DFT results

At the DFT-PBEsol level, In3Ga3As2P4 (Cm) shows an orientationally averaged effective hole mass (harmonic average) of 0.100 m0 and an energy of mixing ΔE$_{mix}$ (reference states: InGaAs$_{2}$ and InGaP$_{2}$, both in space group R3m) of 3.947 meV per atom.
According to DFT (LDA), the TiMoN(1 0 0) surface (#119) (4.2 Å thick film) (remark: doubtful: it includes the strain energy of another functional's geometry) has an E$_{surf}$ of 2.29 J/m^2.
According to DFT-PBEsol, the (11-20) surface of ilmenite-type MgSnO3 (R-3) (7.9 Å film) has an average nearest-neighbor distance ⟨d$_{NN}$⟩ of 2.007 Å, a geometric slab thickness excluding atomic radii of 7.312 Å and a separation of the closest pair of atoms of 1.914 Å.
At the DFT-r2SCAN level, a Bi$_{\mathrm{S}}$ center in KLuS$_{2}$ (potassium lutetium sulfide) (#12) (1-in-18 doping, with -1.5% equibiaxial strain parallel to (10$\bar{1}$0)) (remark: doubtful: it includes the strain energy of another functional's geometry) shows an energy of substitution of 5.00 eV.